Computed values

| compound | space group | case | theory | remark | result |
|---|---|---|---|---|---|
| 4H-SiC | - | Na interstitial (Na_i) | r2SCAN with HSE06 band edges + a hydrogenic model with r2SCAN's band mass | a lower state may be missing; the host's gap may be too narrow | (1+/0) defect level above the top of the valence band 3.09 eV; (1+/0) defect level below the bottom of the conduction band 0.05 eV |
| HfO2 | Pca21 | H on O's site, on the 4a site with 4 Hf + 3 O neighbours at a mean 2.33 Å | G₀W₀@r2SCAN + r2SCAN relaxation energies | the carriers may be the host's own; the host's gap may be too narrow; the carriers probably lie mostly on the host's atoms; not converged with the cell's size; not checked against measurements | (1+/1−) defect level above the top of the valence band 5.17 eV |